Calculated properties

PdAgCu3 [C2/c] by MACE-MPA-0 (machine-learned potential) -> lowest ω_opt(Γ) (< 0 if imaginary) 40.01 cm-1
Co3 Ni1 Ru3 [R3m] by PET-OMat-S (machine-learned potential) -> lowest ω_opt(Γ) (< 0 if imaginary) 64.79 cm-1
C2 Mo1 Si1 [P4̄m2], under 2.5 GPa pressure by LDA -> lowest ω_opt(Γ) (< 0 if imaginary) 200.7 cm-1
Mg2 Pt3 Zr2 [R3̄m] by PET-OMat-S (machine-learned potential) -> lowest ω_opt(Γ) (< 0 if imaginary) 65.46 cm-1
Au2 P2 Sr1 [I4/mmm] by HSE -> lowest ω_opt(Γ) (< 0 if imaginary) -83.18 cm-1
Ba2ZrSnO6 [P4/mmm] by SevenNet-l3i5 (machine-learned potential) -> lowest ω_opt(Γ) (< 0 if imaginary) 79.27 cm-1
Hf1 O1 S1 [P2₁3], +3% uniaxial strain parallel to [001] by r²SCAN -> lowest ω_opt(Γ) (< 0 if imaginary) 102.0 cm-1, mean electronic dielectric constant ε∞ 6.522, long-wavelength index of refraction (isotropic average) 2.554
Ca4 Mg1 Te5 [R3̄m] by PET-OMat-S+D3(BJ) (machine-learned potential) -> lowest ω_opt(Γ) (< 0 if imaginary) 46.65 cm-1
Au1 Co1 Cu3 In1 [P3m1] by PET-OMat-S (machine-learned potential) -> lowest ω_opt(Γ) (< 0 if imaginary) 70.75 cm-1
Mo1 Ni8 [I4/mmm] by EAM (force field) -> lowest ω_opt(Γ) (< 0 if imaginary) 157.0 cm-1
Al2 Co1 Hf2 Ir2 Ni1 [P4̄m2] by SevenNet-l3i5 (machine-learned potential) (remark: doubtful: it relaxed to a cell whose proportions differ from the given one's by over 8%) -> lowest ω_opt(Γ) (< 0 if imaginary) -30.23 cm-1
S3 Sc4 [Cmmm] by PET-OMat-S (machine-learned potential) -> lowest ω_opt(Γ) (< 0 if imaginary) 113.8 cm-1